According to r²SCAN, a Hf-for-vanadium substitution in gurimite (Ba3V2O8) (substituted fraction x = 1/4) (remark: doubtful) has a substitution energy of 2.10 eV.

According to r2SCAN+SOC, a La-for-Mo substitution (site 1 of 2) in δ-MoN (space group P6_3mc) (substituted fraction x = 1/16) has a substitution energy of 2.00 eV.

At the DFT-LDA level, a Se-for-C substitution in tetragonal YC2 (substituted fraction x = 1/16) (remark: doubtful: it includes the strain energy of another functional's geometry) shows a substitution energy of 1.32 eV.

At the r2SCAN+D3(BJ)-ATM level, a Sc-for-W substitution in WMo3Se8 (space group P-6m2) (substituted fraction x = 1/4) (remark: doubtful: the cell isn't fully relaxed) shows a substitution energy of -0.45 eV.

According to vdW-DF2, a C-for-Ge substitution (next to 2 Ge, 2 Ta and 7 V) in Ta3V7Ge6 (space group P-62m) (substituted fraction x = 1/12) (remark: doubtful: it includes the strain energy of another functional's geometry) has a substitution energy of 1.07 eV.

According to GGA-PBEsol, Mn substituting for Ir in La2IrPd (space group Fm-3m) (1 in 8) has a substitution energy of 2.17 eV.

At the DFT-LDA level, a Te-for-Br substitution in CuAs7PS7Br (space group P2_1/c) (substituted fraction x = 1/4) shows a substitution energy of 2.09 eV.

According to r2SCAN-L, a Zr-for-Hf substitution in HfNiAl5 (space group P4/mmm) (substituted fraction x = 1/4) (remark: doubtful: it includes the strain energy of another functional's geometry) has a substitution energy of -0.41 eV.

According to PET-OMat-S (machine-learned potential), an As-for-Se substitution (next to 4 Cd) in Cd3Hg3S4Se2 (space group P3m1) (substituted fraction x = 1/6) has a substitution energy of 1.90 eV.

According to DFT-LDA, a Se-for-Sb substitution (site 3 of 4) in Ga8As3Sb5 (space group Amm2) (substituted fraction x = 1/10) (remark: doubtful: it includes the strain energy of another functional's geometry) has a substitution energy of -0.21 eV.

At the r²SCAN level, a Ge-for-Al substitution in Ta2WAl (space group P4/mmm) (substituted fraction x = 1/8) shows a substitution energy of 0.26 eV.

At the GGA-PBEsol level, a Mo-for-Ti substitution in SrTiIr (space group P4/nmm) (substituted fraction x = 1/8) shows a substitution energy of 1.42 eV.